Calculated properties

We ran r²SCAN + transition-state theory on interstitial H in amorphous In-Ga-Zn oxide (In:Ga:Zn = 10:1:1) (177-atom sample no. 1) (remark: a learned potential made the glass; not checked against measurements) and found that its D_H/D_D at 100 °C is 2.6, its D_H/D_D at 200 °C is 2.1, its D_H/D_D at 300 °C is 1.8 and its D_H/D_D at 400 °C is 1.7.
When an In atom (bonded to 6 O at 2.10 to 2.53 Å) in amorphous indium gallium zinc oxide with an atomic ratio of In:Ga:Zn = 5:1:6 (defect-free, melt-quenched sample 3) is calculated with HSE06 on r²SCAN geometries (remark: such values missed their lab check, which had only other elements; a learned potential made the glass), the ¹¹⁵In quadrupolar coupling constant C_Q is 316 MHz.
We ran detailed balance with unit sticking on optB88-vdW//rev-vdW-DF2 on H2O(ads) on CoAl(110) with Al/Co termination (remark: the same calculation in rev-vdW-DF2 missed its lab check on binding energies) and found that its log₁₀ of the desorption rate coefficient in s⁻¹ at 200 °C is 10.6, its log₁₀ of the desorption rate coefficient in s⁻¹ at 300 °C is 11.3 and its log₁₀ of the desorption rate coefficient in s⁻¹ at 400 °C is 11.8.
When the aqueous cleavage of the Si-N bond of SiCl(OH)2-NHSiH3 (a cluster model of nitride with leftover Cl) by OH⁻ (explicit solvation by 3 further H2O, 1 mol dm⁻³ etchant, by an associative mechanism) is calculated with LC-ωPBE-D3(BJ)/SMD//B3LYP-D4 (remark: this method missed its lab check; the change with temperature is unreliable; a lower path may exist; ωB97M-V's Si-N barriers are far below those from measured etch rates), the log₁₀(k_TST/s⁻¹) per bond (80 °C, [etchant] = 1 M) is 2.6.
We ran r²SCAN + Boltzmann transport with a constant mean free path on ZrPtAl (P-62m) (r2SCAN structure) (remark: not checked against measurements) and found that its transverse Lorentz-force magnetoresistance Δρ/ρ (mean over three axes, B × MFP = 100 T nm) is 1.1 %, its transverse Lorentz-force magnetoresistance Δρ/ρ (mean over three axes, B × MFP = 1000 T nm) is 31 %, its orbital Δρ/ρ (B ∥ I, three-axis average, Bℓ = 100 T nm) is 0.40 % and its orbital Δρ/ρ (B ∥ I, three-axis average, Bℓ = 1000 T nm) is 11 %.
We ran rev-vdW-DF2 on an ordered monolayer of the alcohol C8H18O (R-OH → RO* + ½ H2, R = octyl) on unmodified copper (111) (grafting density 4.55 molecules/nm², 1 per simulation cell) (remark: this kind of calculation missed its lab check) and found that its molecular layer thickness, taken as the vertical distance from the uncoated surface's top atom to the layer's top atom, H not counted is 9.5 Å.
We ran ωB97M-V//ωB97X-D3(BJ) on the post-reaction complex of the ligand exchange PtF6 + Al(CH3)3 → Pt(CH3)F5 + Al(CH3)2F in the gas phase (triplet multiplicity) (remark: not checked against measurements; strong spin-orbit coupling is left out) and found that its enthalpy relative to the separated reactants at 298 K is -643.8 kJ mol⁻¹.
When an In atom (bonded to 6 O; 3.90 Å from the defect) at interstitial H (charge -1; as H on metal; nearest metals In at 1.8 Å, Zn at 2.3 Å, Zn at 2.7 Å, Zn at 2.9 Å and Zn at 3.0 Å) in amorphous In-Zn oxide (In:Zn = 1:1) is calculated with r²SCAN (remark: not checked against measurements; a learned potential made the glass; usually not the lowest form at this charge; includes a lasting rearrangement of the glass; without the cell's charged background, about 0.2 eV higher per unit of positive charge; with the core hole its sign may differ), the In 1s binding energy shift in the initial-state approximation, relative to the In mean in the pristine film is 0.17 eV and the In 1s binding energy shift without final-state effects, relative to the same atom in the absence of the defect is 0.10 eV.
We ran RPBE//rev-vdW-DF2 on the reaction SiF* → F* + Si* on Rh(211) (remark: not checked against measurements) and found that its energy of reaction with all species adsorbed separately is 1.05 eV.
We ran r²SCAN ΔSCF on r²SCAN+rVV10 geometries on a C atom (in C8H10O2Ru; bonded to O and Ru, and to 3 Mo of the surface) of reacted tricarbonyl(2,3-dimethylbutadiene)ruthenium (split into C8H10O2Ru (on Mo and O) and CO (on Mo)) on Mo(110) with half a monolayer of O adsorbed at three-fold hollows in a (2×1) pattern (adsorbate coverage of 0.89 per nm²) (remark: not checked against measurements; other products may be lower) and found that its C 1s core-level shift (work function of the adsorbate-free surface added) with respect to C bound to O and Ru in gaseous Ru(dmbd)(CO)3 is -2.94 eV, its initial-state part of the C 1s shift (relative to C bonded to O and Ru in gaseous Ru(dmbd)(CO)3, after adding the adsorbate-free surface's work function) is 0.68 eV and its final-state (screening) part of the C 1s shift (relative to C bonded to O and Ru in gaseous Ru(dmbd)(CO)3, after adding the adsorbate-free surface's work function) is -3.62 eV.
When the gas-phase oxidative addition IrCp(CO) + SiH4 → IrH(SiH3)Cp(CO) is calculated with ωB97X-D3(BJ), the ΔS_rxn at 298 K and 1 bar is -156.5 J/(mol K) and the ΣZPE(products) − ΣZPE(reactants) is 11.4 kJ mol⁻¹.
When Mo(CO)6 adsorbed on amorphous Si2N2O with 1.7 NH2, 3.4 OH and 3.4 NH per nm² (1.18 nm² cell, gas at 10 Pa) is calculated with transition-state theory on HSE06-D3(BJ)//r²SCAN+rVV10 (remark: not checked against measurements; one patch of a glass that a learned potential made; the slab has a lower form), the log₁₀ of the equilibrium fractional surface coverage of the undissociated molecule at 250 °C, reactions excluded is -7.1.